Relaxed structures from a DFT study of the reaction O-Sn(iPr)(NMe2)2* + H2O → O-Sn(iPr)(NMe2)(OH)* + HNMe2 (co-reactant's ligand exchange; following O-H* + Sn(iPr)(NMe2)3 → O-Sn(iPr)(NMe2)2* + HNMe2; the grafted Sn is bonded to one O and one OH of the surface) on hydroxylated wurtzite ZnO(0001), with 5.6 bridging OH per nm²

They can include metastable forms and reference structures, such as a clean host or a free molecule. Learned potentials proposed many of the starting structures, and made any amorphous part.

A slab (C7H32N2O55SnZn48), relaxed in r2SCAN+rVV10 with the first 54 atoms held:
145
Lattice="11.174 0 0 -5.587 9.677 0 0 0 30" pbc="T T F"
H 0.863 1.576 6
H 6.45 1.576 6
H 0.863 4.802 6
H 6.45 4.802 6
H 0.863 8.027 6
H 6.45 8.027 6
O 0.86 1.577 6.964
O 6.447 1.577 6.964
O 3.672 3.197 6.997
O 9.259 3.197 6.997
O 0.86 4.803 6.964
O 6.447 4.803 6.964
O -1.915 6.423 6.997
O 3.672 6.423 6.997
O 0.86 8.028 6.964
O 6.447 8.029 6.964
O -1.915 9.648 6.997
O 3.672 9.648 6.997
Zn 4.475 1.585 7.592
Zn 10.062 1.585 7.592
Zn 1.898 3.19 7.626
Zn 7.486 3.19 7.626
Zn -1.112 4.81 7.592
Zn 4.475 4.81 7.592
Zn -3.688 6.416 7.626
Zn 1.898 6.416 7.626
Zn -1.112 8.036 7.592
Zn 4.475 8.036 7.592
Zn -3.688 9.642 7.626
Zn 1.898 9.642 7.626
O 4.606 1.587 9.586
O 10.193 1.587 9.586
O 1.752 3.179 9.559
O 7.339 3.179 9.559
O -0.981 4.812 9.586
O 4.606 4.812 9.586
O 1.752 6.405 9.559
O 7.339 6.405 9.559
O -0.981 8.038 9.586
O 4.606 8.038 9.586
O -3.836 9.63 9.559
O 1.752 9.63 9.559
Zn 3.638 3.2 10.166
Zn 9.225 3.2 10.166
Zn -1.949 6.425 10.166
Zn 3.638 6.425 10.166
Zn -1.949 9.651 10.166
Zn 3.638 9.651 10.166
Zn 0.864 1.565 10.272
Zn 6.451 1.565 10.272
Zn 0.864 4.791 10.272
Zn 6.451 4.79 10.272
Zn 0.864 8.016 10.272
Zn 6.451 8.016 10.272
O 3.566 3.132 12.132
O 9.187 3.21 12.131
O 3.612 6.385 12.117
O -1.972 6.465 12.134
O 3.583 9.615 12.132
O 0.857 1.565 12.208
O 0.843 4.815 12.213
O 6.488 4.833 12.22
O 0.891 8.016 12.237
O 6.46 8.062 12.225
O -1.94 9.614 12.16
O 6.464 1.598 12.252
Zn 4.56 4.755 12.632
Zn 10.123 1.571 12.671
Zn 4.551 8.003 12.701
Zn 4.559 1.558 12.776
Zn -1.055 4.843 12.75
Zn 1.725 3.198 12.884
Zn 7.386 3.223 12.918
Zn 1.802 6.392 12.918
Zn 7.402 6.46 12.912
Zn -0.99 8.01 12.851
Zn 1.774 9.635 12.925
Zn -3.766 9.669 12.895
O 4.576 4.597 14.545
O 10.047 1.538 14.594
O 4.527 7.921 14.647
O -1.159 4.865 14.67
O 4.564 1.543 14.753
O -0.887 8.008 14.806
O 1.85 0.06 14.887
O 1.635 3.193 14.858
O 7.386 3.293 14.945
O 1.91 6.298 14.878
O 7.356 6.545 14.89
O 1.792 9.668 14.935
Zn 3.523 3.132 15.21
Zn 9.315 3.191 15.321
Zn 3.799 6.235 15.323
Zn 3.708 9.571 15.302
Zn 6.409 1.641 15.426
Zn 6.338 4.922 15.381
Zn 6.339 8.16 15.384
Zn -1.857 9.577 15.408
Zn 0.626 1.574 15.537
Zn 0.633 4.802 15.578
Zn -1.895 6.458 15.616
Zn 0.985 7.895 15.596
O 5.326 9.564 16.619
O -0.344 3.046 16.712
O 5.189 5.86 16.781
O -0.135 6.126 16.84
O 5.828 2.108 17.297
O 3.669 3.286 17.274
H 4.597 2.775 17.385
H 4.776 5.224 17.379
O -1.208 9.374 17.358
H 4.954 0.465 17.548
H 2.121 6.094 17.637
N 1.528 8.121 17.639
H 5.279 9.459 17.573
H 2.995 2.79 17.75
H -0.475 3.062 17.663
H 7.466 5.08 17.719
N -2.552 6.853 17.705
H 3.463 7.262 17.746
H 6.565 7.315 17.744
H -3.499 8.729 17.738
H 6.496 2.563 17.818
H 3.032 9.606 17.801
H -1.951 4.855 17.947
H 6.962 0.515 17.991
C 2.432 7.048 18.062
C -3.655 7.717 18.112
C -2.803 5.494 18.192
Sn -0.545 7.546 18.153
C 2.037 9.36 18.207
H 2.46 6.944 19.16
H -3.748 7.778 19.211
H -2.979 5.458 19.278
H 2.161 9.282 19.3
H 5.358 0.283 20.144
C -0.397 7.783 20.325
H -1.867 9.385 20.435
H 0.672 7.663 20.529
C -0.815 9.208 20.677
H -0.894 5.727 20.885
H -2.255 6.847 20.948
C -1.181 6.753 21.125
H -0.69 9.388 21.752
H -1.019 6.9 22.2

A slab (C7H32N2O55SnZn48), relaxed in r2SCAN+rVV10 with the first 54 atoms held:
145
Lattice="11.174 0 0 -5.587 9.677 0 0 0 30" pbc="T T F"
H 0.863 1.576 6
H 6.45 1.576 6
H 0.863 4.802 6
H 6.45 4.802 6
H 0.863 8.027 6
H 6.45 8.027 6
O 0.86 1.577 6.964
O 6.447 1.577 6.964
O 3.672 3.197 6.997
O 9.259 3.197 6.997
O 0.86 4.803 6.964
O 6.447 4.803 6.964
O -1.915 6.423 6.997
O 3.672 6.423 6.997
O 0.86 8.028 6.964
O 6.447 8.029 6.964
O -1.915 9.648 6.997
O 3.672 9.648 6.997
Zn 4.475 1.585 7.592
Zn 10.062 1.585 7.592
Zn 1.898 3.19 7.626
Zn 7.486 3.19 7.626
Zn -1.112 4.81 7.592
Zn 4.475 4.81 7.592
Zn -3.688 6.416 7.626
Zn 1.898 6.416 7.626
Zn -1.112 8.036 7.592
Zn 4.475 8.036 7.592
Zn -3.688 9.642 7.626
Zn 1.898 9.642 7.626
O 4.606 1.587 9.586
O 10.193 1.587 9.586
O 1.752 3.179 9.559
O 7.339 3.179 9.559
O -0.981 4.812 9.586
O 4.606 4.812 9.586
O 1.752 6.405 9.559
O 7.339 6.405 9.559
O -0.981 8.038 9.586
O 4.606 8.038 9.586
O -3.836 9.63 9.559
O 1.752 9.63 9.559
Zn 3.638 3.2 10.166
Zn 9.225 3.2 10.166
Zn -1.949 6.425 10.166
Zn 3.638 6.425 10.166
Zn -1.949 9.651 10.166
Zn 3.638 9.651 10.166
Zn 0.864 1.565 10.272
Zn 6.451 1.565 10.272
Zn 0.864 4.791 10.272
Zn 6.451 4.79 10.272
Zn 0.864 8.016 10.272
Zn 6.451 8.016 10.272
O 3.594 3.133 12.112
O -1.963 6.449 12.146
O 3.602 6.405 12.113
O 0.854 1.55 12.201
O 6.452 1.569 12.238
O 9.188 3.2 12.182
O 0.839 4.838 12.198
O 6.484 4.854 12.208
O 0.898 8.023 12.239
O 6.46 8.06 12.226
O -1.95 9.598 12.155
O 3.594 9.638 12.15
Zn 4.551 4.777 12.617
Zn 10.152 1.556 12.734
Zn 4.552 8.01 12.713
Zn 4.548 1.541 12.773
Zn 1.737 3.204 12.811
Zn -1.029 4.855 12.782
Zn 7.315 3.212 12.853
Zn 1.801 6.396 12.943
Zn 7.407 6.469 12.925
Zn -0.982 8.01 12.854
Zn -3.767 9.665 12.913
Zn 1.782 9.631 12.954
O 4.58 4.632 14.519
O 4.539 1.521 14.735
O 10.122 1.575 14.714
O 1.671 3.214 14.723
O -1.106 4.813 14.74
O 4.535 7.941 14.655
O -0.875 7.988 14.805
O 1.851 0.048 14.899
O 7.286 3.274 14.894
O 1.916 6.299 14.892
O 7.377 6.539 14.902
O 7.405 0.016 14.959
Zn 9.188 3.183 14.988
Zn 3.544 3.148 15.161
Zn 3.797 6.25 15.335
Zn 6.318 4.939 15.385
Zn 6.343 8.157 15.41
Zn -1.856 9.553 15.426
Zn 3.728 9.579 15.374
Zn 6.351 1.618 15.493
Zn 0.759 1.612 15.615
Zn -1.866 6.442 15.648
Zn 0.991 7.887 15.619
Zn 0.722 4.731 15.673
O 5.322 9.536 16.665
O 5.171 5.847 16.79
O -0.109 6.11 16.845
O 0.775 3 17.077
O 3.418 3.398 17.2
O 5.648 2.053 17.299
H 4.736 5.188 17.348
H 2.497 3.105 17.428
O -1.22 9.32 17.355
H 4.15 2.772 17.468
H 4.886 0.453 17.563
H 5.279 9.378 17.612
H 7.511 4.995 17.697
H 2.146 6.103 17.685
N -2.533 6.788 17.712
H 6.578 7.237 17.737
N 1.526 8.124 17.653
H 0.178 2.931 17.827
H 3.474 7.289 17.763
H -3.491 8.659 17.766
H 3.007 9.632 17.829
H 6.27 2.482 17.894
H -1.905 4.796 17.95
H 6.921 0.52 17.974
C 2.447 7.07 18.088
C -3.648 7.639 18.119
C -2.771 5.421 18.184
Sn -0.537 7.518 18.174
C 2.006 9.378 18.216
H 2.481 6.986 19.187
H -3.752 7.681 19.217
H -2.96 5.374 19.267
H 2.109 9.317 19.311
H 5.306 0.26 20.165
C -0.407 7.756 20.344
H -1.909 9.331 20.439
H 0.662 7.655 20.557
C -0.858 9.173 20.691
H -0.869 5.69 20.894
H -2.254 6.781 20.94
C -1.181 6.709 21.132
H -0.746 9.354 21.767
H -1.036 6.859 22.208

A slab (C7H32N2O55SnZn48), relaxed in r2SCAN+rVV10 with the first 54 atoms held:
145
Lattice="11.174 0 0 -5.587 9.677 0 0 0 30" pbc="T T F"
H 0.863 1.576 6
H 6.45 1.576 6
H 0.863 4.802 6
H 6.45 4.802 6
H 0.863 8.027 6
H 6.45 8.027 6
O 0.86 1.577 6.964
O 6.447 1.577 6.964
O 3.672 3.197 6.997
O 9.259 3.197 6.997
O 0.86 4.803 6.964
O 6.447 4.803 6.964
O -1.915 6.423 6.997
O 3.672 6.423 6.997
O 0.86 8.028 6.964
O 6.447 8.029 6.964
O -1.915 9.648 6.997
O 3.672 9.648 6.997
Zn 4.475 1.585 7.592
Zn 10.062 1.585 7.592
Zn 1.898 3.19 7.626
Zn 7.486 3.19 7.626
Zn -1.112 4.81 7.592
Zn 4.475 4.81 7.592
Zn -3.688 6.416 7.626
Zn 1.898 6.416 7.626
Zn -1.112 8.036 7.592
Zn 4.475 8.036 7.592
Zn -3.688 9.642 7.626
Zn 1.898 9.642 7.626
O 4.606 1.587 9.586
O 10.193 1.587 9.586
O 1.752 3.179 9.559
O 7.339 3.179 9.559
O -0.981 4.812 9.586
O 4.606 4.812 9.586
O 1.752 6.405 9.559
O 7.339 6.405 9.559
O -0.981 8.038 9.586
O 4.606 8.038 9.586
O -3.836 9.63 9.559
O 1.752 9.63 9.559
Zn 3.638 3.2 10.166
Zn 9.225 3.2 10.166
Zn -1.949 6.425 10.166
Zn 3.638 6.425 10.166
Zn -1.949 9.651 10.166
Zn 3.638 9.651 10.166
Zn 0.864 1.565 10.272
Zn 6.451 1.565 10.272
Zn 0.864 4.791 10.272
Zn 6.451 4.79 10.272
Zn 0.864 8.016 10.272
Zn 6.451 8.016 10.272
O 3.571 3.133 12.13
O 9.184 3.206 12.127
O 3.608 6.387 12.121
O -1.974 6.465 12.133
O 3.586 9.616 12.132
O 0.859 1.568 12.205
O 6.462 1.593 12.249
O 0.842 4.81 12.21
O 6.488 4.83 12.224
O 0.89 8.017 12.234
O 6.46 8.06 12.232
O -1.936 9.618 12.156
Zn 4.558 4.754 12.633
Zn 10.126 1.573 12.674
Zn -1.057 4.839 12.745
Zn 4.548 8.005 12.702
Zn 4.56 1.562 12.789
Zn -0.991 8.014 12.847
Zn 1.827 0 12.887
Zn 1.734 3.198 12.891
Zn 7.384 3.212 12.916
Zn 1.79 6.389 12.914
Zn 7.404 6.456 12.914
Zn 1.774 9.635 12.927
O 4.568 4.614 14.549
O 10.053 1.544 14.594
O -1.173 4.861 14.658
O 4.529 7.925 14.659
O 4.564 1.548 14.76
O -0.892 8.01 14.8
O 1.859 0.067 14.877
O 1.649 3.197 14.853
O 7.376 3.277 14.941
O 1.883 6.296 14.875
O 7.351 6.538 14.906
O 1.799 9.659 14.933
Zn 3.529 3.125 15.268
Zn 9.301 3.19 15.325
Zn 3.771 6.243 15.286
Zn 6.353 8.182 15.339
Zn 3.711 9.586 15.312
Zn 6.338 4.905 15.354
Zn -1.85 9.583 15.423
Zn 0.638 1.592 15.544
Zn 6.408 1.622 15.461
Zn 0.617 4.783 15.581
Zn -1.89 6.459 15.61
Zn 0.973 7.901 15.597
O 5.333 9.57 16.615
O -0.36 3.054 16.696
O 5.067 5.646 16.809
O -0.183 6.109 16.839
O 5.85 1.988 17.322
O 3.722 3.406 17.277
H 4.146 4.305 17.287
H 4.53 2.81 17.422
O -1.187 9.345 17.352
H 5.351 6.208 17.535
H 4.956 0.452 17.56
H 2.103 6.039 17.595
N 1.526 8.073 17.642
H 5.3 9.574 17.576
H -0.397 3.154 17.65
H 7.422 5.103 17.687
N -2.578 6.872 17.739
H 3.442 7.208 17.728
H 6.581 7.517 17.669
H 3.055 9.527 17.83
H 6.51 2.426 17.866
H -2.01 4.864 17.944
H -3.4 8.795 17.923
H 6.993 0.46 18.037
C 2.413 6.983 18.04
C -2.857 5.509 18.187
Sn -0.55 7.531 18.164
C -3.641 7.761 18.166
C 2.057 9.292 18.236
H 2.444 6.853 19.135
H -3.053 5.448 19.269
H -3.837 7.695 19.25
H 2.184 9.187 19.325
H 5.357 0.252 20.17
C -0.402 7.75 20.335
H 0.665 7.623 20.542
H -1.869 9.356 20.451
C -0.819 9.174 20.695
H -0.908 5.69 20.871
H -2.267 6.813 20.931
C -1.196 6.714 21.117
H -0.698 9.344 21.772
H -1.044 6.852 22.195

A slab (C7H32N2O55SnZn48), relaxed in r2SCAN+rVV10 with the first 54 atoms held:
145
Lattice="11.174 0 0 -5.587 9.677 0 0 0 30" pbc="T T F"
H 0.863 1.576 6
H 6.45 1.576 6
H 0.863 4.802 6
H 6.45 4.802 6
H 0.863 8.027 6
H 6.45 8.027 6
O 0.86 1.577 6.964
O 6.447 1.577 6.964
O 3.672 3.197 6.997
O 9.259 3.197 6.997
O 0.86 4.803 6.964
O 6.447 4.803 6.964
O -1.915 6.423 6.997
O 3.672 6.423 6.997
O 0.86 8.028 6.964
O 6.447 8.029 6.964
O -1.915 9.648 6.997
O 3.672 9.648 6.997
Zn 4.475 1.585 7.592
Zn 10.062 1.585 7.592
Zn 1.898 3.19 7.626
Zn 7.486 3.19 7.626
Zn -1.112 4.81 7.592
Zn 4.475 4.81 7.592
Zn -3.688 6.416 7.626
Zn 1.898 6.416 7.626
Zn -1.112 8.036 7.592
Zn 4.475 8.036 7.592
Zn -3.688 9.642 7.626
Zn 1.898 9.642 7.626
O 4.606 1.587 9.586
O 10.193 1.587 9.586
O 1.752 3.179 9.559
O 7.339 3.179 9.559
O -0.981 4.812 9.586
O 4.606 4.812 9.586
O 1.752 6.405 9.559
O 7.339 6.405 9.559
O -0.981 8.038 9.586
O 4.606 8.038 9.586
O -3.836 9.63 9.559
O 1.752 9.63 9.559
Zn 3.638 3.2 10.166
Zn 9.225 3.2 10.166
Zn -1.949 6.425 10.166
Zn 3.638 6.425 10.166
Zn -1.949 9.651 10.166
Zn 3.638 9.651 10.166
Zn 0.864 1.565 10.272
Zn 6.451 1.565 10.272
Zn 0.864 4.791 10.272
Zn 6.451 4.79 10.272
Zn 0.864 8.016 10.272
Zn 6.451 8.016 10.272
O 3.562 3.143 12.12
O 9.197 3.198 12.146
O 3.609 6.364 12.103
O 3.645 9.644 12.121
O 0.877 1.594 12.224
O 0.818 4.827 12.222
O 6.468 4.838 12.225
O -1.973 6.429 12.155
O 0.878 8.023 12.22
O 6.471 8.034 12.21
O -1.938 9.606 12.151
O 6.459 1.602 12.267
Zn 4.548 4.747 12.684
Zn 4.557 7.987 12.67
Zn 4.523 1.571 12.757
Zn 10.15 1.591 12.758
Zn -1.064 4.817 12.833
Zn -1.002 7.996 12.845
Zn -3.78 9.648 12.846
Zn 1.829 9.614 12.834
Zn 1.755 3.241 12.913
Zn 7.397 3.254 12.899
Zn 1.805 6.406 12.88
Zn 7.399 6.449 12.944
O 4.519 4.556 14.589
O 4.5 7.868 14.575
O 4.554 1.536 14.738
O 10.155 1.563 14.699
O -1.176 4.784 14.775
O 1.89 6.399 14.835
O -0.917 7.989 14.801
O -3.771 9.664 14.827
O 1.885 9.667 14.822
O 1.661 3.327 14.884
O 7.318 3.274 14.945
O 7.333 6.502 14.926
Zn 6.429 1.577 15.041
Zn 3.756 6.233 15.341
Zn 0.819 1.605 15.357
Zn 6.272 4.912 15.42
Zn 6.281 8.113 15.408
Zn -1.902 9.572 15.379
Zn 3.789 9.556 15.359
Zn 3.57 3.128 15.496
Zn 9.242 3.14 15.516
Zn 0.674 4.962 15.501
Zn 0.959 7.986 15.546
Zn -1.911 6.436 15.664
O 4.964 5.621 16.828
O 5.087 9.022 16.771
O -0.084 6.166 16.88
H 11.064 0.043 17.315
O -1.452 2.62 17.303
O 3.417 2.594 17.349
O -1.373 9.416 17.285
O 0.942 1.741 17.371
H 8.188 0.501 17.55
H 6.433 0.821 17.527
H 1.806 2.221 17.55
H 5.175 6.244 17.528
N 1.351 8.45 17.526
H 0.097 2.262 17.564
H 4.087 0.6 17.718
N -2.545 6.855 17.719
H 3.391 7.886 17.704
H 7.579 5.011 17.768
H 2.208 6.544 17.795
H 6.571 7.32 17.765
H -3.526 8.719 17.807
C 7.211 0.155 17.914
H 3.76 3.308 17.896
H 9.182 2.951 18.021
H -1.838 4.914 18.057
Sn -0.58 7.647 18.133
C 2.405 7.581 18.074
C -3.652 7.695 18.152
C -2.733 5.505 18.251
H 7.231 0.271 19.009
H 2.448 7.639 19.173
H -3.75 7.712 19.25
H -2.945 5.506 19.33
H 5.002 0.44 20.103
C -0.442 7.937 20.298
H -2.126 9.32 20.406
H 0.635 7.977 20.489
C -1.059 9.292 20.64
H -0.647 5.833 20.868
H -2.139 6.768 20.98
C -1.057 6.813 21.12
H -0.955 9.494 21.713
H -0.88 6.984 22.188

A slab (C5H25NO55SnZn48), relaxed in r2SCAN+rVV10 with the first 54 atoms held:
135
Lattice="11.174 0 0 -5.587 9.677 0 0 0 30" pbc="T T F"
H 0.863 1.576 6
H 6.45 1.576 6
H 0.863 4.802 6
H 6.45 4.802 6
H 0.863 8.027 6
H 6.45 8.027 6
O 0.86 1.577 6.964
O 6.447 1.577 6.964
O 3.672 3.197 6.997
O 9.259 3.197 6.997
O 0.86 4.803 6.964
O 6.447 4.803 6.964
O -1.915 6.423 6.997
O 3.672 6.423 6.997
O 0.86 8.028 6.964
O 6.447 8.029 6.964
O -1.915 9.648 6.997
O 3.672 9.648 6.997
Zn 4.475 1.585 7.592
Zn 10.062 1.585 7.592
Zn 1.898 3.19 7.626
Zn 7.486 3.19 7.626
Zn -1.112 4.81 7.592
Zn 4.475 4.81 7.592
Zn -3.688 6.416 7.626
Zn 1.898 6.416 7.626
Zn -1.112 8.036 7.592
Zn 4.475 8.036 7.592
Zn -3.688 9.642 7.626
Zn 1.898 9.642 7.626
O 4.606 1.587 9.586
O 10.193 1.587 9.586
O 1.752 3.179 9.559
O 7.339 3.179 9.559
O -0.981 4.812 9.586
O 4.606 4.812 9.586
O 1.752 6.405 9.559
O 7.339 6.405 9.559
O -0.981 8.038 9.586
O 4.606 8.038 9.586
O -3.836 9.63 9.559
O 1.752 9.63 9.559
Zn 3.638 3.2 10.166
Zn 9.225 3.2 10.166
Zn -1.949 6.425 10.166
Zn 3.638 6.425 10.166
Zn -1.949 9.651 10.166
Zn 3.638 9.651 10.166
Zn 0.864 1.565 10.272
Zn 6.451 1.565 10.272
Zn 0.864 4.791 10.272
Zn 6.451 4.79 10.272
Zn 0.864 8.016 10.272
Zn 6.451 8.016 10.272
O 3.587 3.162 12.12
O 9.174 3.224 12.113
O -1.977 6.462 12.11
O -1.98 9.604 12.125
O 0.847 1.603 12.207
O 6.515 1.577 12.238
O 0.935 4.8 12.23
O 6.434 4.779 12.211
O 3.596 6.439 12.174
O 6.395 8.021 12.204
O 3.602 9.621 12.17
O 0.899 8.023 12.268
Zn 4.582 1.559 12.634
Zn -1.002 4.832 12.621
Zn 10.111 1.598 12.697
Zn 4.523 4.791 12.705
Zn 7.361 6.416 12.811
Zn -1.002 8.022 12.802
Zn -3.836 9.635 12.798
Zn 1.796 3.166 12.947
Zn 7.39 3.219 12.939
Zn 4.54 8.027 12.868
Zn 1.796 6.407 13.01
Zn 1.8 9.638 12.99
O -0.979 4.915 14.516
O 4.602 1.476 14.551
O 10.056 1.7 14.617
O 4.468 4.684 14.627
O 7.33 6.412 14.747
O -3.893 9.641 14.744
O -0.996 8.036 14.764
O 4.562 8.032 14.863
O 7.395 0.025 15.043
O 1.808 3.076 14.966
O 7.404 3.309 14.964
O 1.801 6.358 15.064
Zn -2.011 9.651 15.193
Zn -1.966 6.372 15.324
Zn 6.351 1.696 15.413
Zn 3.739 3.046 15.378
Zn -1.825 3.354 15.376
Zn 6.286 4.895 15.437
Zn 9.355 0.063 15.454
Zn 0.683 1.507 15.454
Zn 0.73 4.689 15.475
Zn 3.762 6.322 15.482
Zn 6.464 8.001 15.51
Zn 0.787 8.032 15.633
O 5.077 2.526 16.843
O -0.466 3.727 16.834
O 10.801 0.478 16.874
O 5.167 5.784 16.859
O 3.615 0.187 17.171
O -1.791 6.194 17.213
H -0.891 4.472 17.305
H 4.234 0.914 17.382
H 5.329 3.232 17.45
H 5.625 6.427 17.418
O -3.954 8.053 17.384
H -0.64 1.146 17.517
N 0.421 8.108 17.648
H -4.348 8.901 17.647
H 6.186 0.54 17.826
H 0.594 6.018 17.893
Sn -1.848 7.964 18.004
H 2.126 6.909 18.097
H 2.106 9.327 18.103
C 1.043 6.933 18.281
C 1.016 9.304 18.255
H 0.846 9.333 19.342
H 0.903 6.943 19.372
H 2.071 0.172 19.976
H 3.743 0.699 20.133
C -2.101 8.204 20.141
H -4.063 7.274 20.183
H -2.742 6.135 20.426
C -2.562 9.621 20.459
C -3.081 7.149 20.645
H -1.115 8.03 20.582
H 2.88 0.063 21.539
H -3.21 7.236 21.729

A slab (C5H25NO55SnZn48), relaxed in r2SCAN+rVV10 with the first 54 atoms held:
135
Lattice="11.174 0 0 -5.587 9.677 0 0 0 30" pbc="T T F"
H 0.863 1.576 6
H 6.45 1.576 6
H 0.863 4.802 6
H 6.45 4.802 6
H 0.863 8.027 6
H 6.45 8.027 6
O 0.86 1.577 6.964
O 6.447 1.577 6.964
O 3.672 3.197 6.997
O 9.259 3.197 6.997
O 0.86 4.803 6.964
O 6.447 4.803 6.964
O -1.915 6.423 6.997
O 3.672 6.423 6.997
O 0.86 8.028 6.964
O 6.447 8.029 6.964
O -1.915 9.648 6.997
O 3.672 9.648 6.997
Zn 4.475 1.585 7.592
Zn 10.062 1.585 7.592
Zn 1.898 3.19 7.626
Zn 7.486 3.19 7.626
Zn -1.112 4.81 7.592
Zn 4.475 4.81 7.592
Zn -3.688 6.416 7.626
Zn 1.898 6.416 7.626
Zn -1.112 8.036 7.592
Zn 4.475 8.036 7.592
Zn -3.688 9.642 7.626
Zn 1.898 9.642 7.626
O 4.606 1.587 9.586
O 10.193 1.587 9.586
O 1.752 3.179 9.559
O 7.339 3.179 9.559
O -0.981 4.812 9.586
O 4.606 4.812 9.586
O 1.752 6.405 9.559
O 7.339 6.405 9.559
O -0.981 8.038 9.586
O 4.606 8.038 9.586
O -3.836 9.63 9.559
O 1.752 9.63 9.559
Zn 3.638 3.2 10.166
Zn 9.225 3.2 10.166
Zn -1.949 6.425 10.166
Zn 3.638 6.425 10.166
Zn -1.949 9.651 10.166
Zn 3.638 9.651 10.166
Zn 0.864 1.565 10.272
Zn 6.451 1.565 10.272
Zn 0.864 4.791 10.272
Zn 6.451 4.79 10.272
Zn 0.864 8.016 10.272
Zn 6.451 8.016 10.272
O 3.587 3.162 12.119
O 9.174 3.224 12.113
O -1.977 6.461 12.11
O -1.979 9.605 12.125
O 0.847 1.603 12.207
O 6.515 1.578 12.238
O 0.934 4.801 12.23
O 6.434 4.78 12.211
O 3.596 6.439 12.173
O 6.397 8.02 12.204
O 3.602 9.621 12.17
O 0.898 8.023 12.267
Zn 4.582 1.559 12.634
Zn -1.002 4.832 12.624
Zn 10.111 1.599 12.696
Zn 4.523 4.791 12.704
Zn 7.363 6.416 12.813
Zn -1.003 8.022 12.801
Zn -3.835 9.636 12.798
Zn 1.796 3.166 12.947
Zn 7.39 3.219 12.939
Zn 4.541 8.027 12.867
Zn 1.795 6.408 13.009
Zn 1.799 9.637 12.989
O -0.981 4.917 14.52
O 4.602 1.476 14.55
O 10.055 1.7 14.616
O 4.467 4.685 14.626
O -3.892 9.644 14.743
O 7.334 6.411 14.75
O -0.999 8.035 14.763
O 4.564 8.032 14.862
O 7.394 0.024 15.041
O 1.807 3.077 14.966
O 7.403 3.309 14.964
O 1.8 6.36 15.061
Zn -2.011 9.65 15.195
Zn -1.965 6.373 15.335
Zn 6.351 1.695 15.413
Zn 3.739 3.045 15.377
Zn -1.825 3.353 15.376
Zn 6.284 4.894 15.435
Zn 9.355 0.061 15.452
Zn 0.682 1.508 15.453
Zn 0.73 4.691 15.474
Zn 3.761 6.323 15.48
Zn 6.467 8.003 15.509
Zn 0.781 8.033 15.629
O 5.078 2.526 16.843
O -0.464 3.722 16.834
O 10.801 0.477 16.872
O 5.165 5.782 16.858
O 3.639 0.18 17.171
O -1.761 6.2 17.223
H -0.884 4.468 17.308
H 4.25 0.914 17.381
H 5.329 3.232 17.45
H 5.622 6.426 17.416
O -3.937 8.05 17.373
H -0.642 1.144 17.515
H -4.336 8.891 17.649
N 0.442 8.108 17.657
H 6.201 0.54 17.844
H 0.616 6.018 17.896
H 2.168 6.893 17.97
Sn -1.832 7.966 18.021
H 2.143 9.339 18.013
C 1.103 6.929 18.245
C 1.065 9.304 18.237
H 1.056 6.944 19.341
H 0.968 9.322 19.331
H 2.454 0.549 19.787
C -2.215 8.271 20.134
H 4.145 0.625 20.269
H -3.183 7.772 20.251
C 3.209 0.082 20.423
H -1.071 6.548 20.843
H -0.216 8.087 20.973
C -1.196 7.612 21.054
H 2.912 0.236 21.466
H -1.512 7.709 22.099
